compound & symmetry & system & functional & theoretical band gap Eg in the photovoltaic cell [eV] \\
\hline
AgAl3Sb2Te2 & P-4m2 & light: sun, lifetime: 1, gap: HSE06, bands: semilocal & HSE06, with r2SCAN's spin-orbit correction & 1.41 \\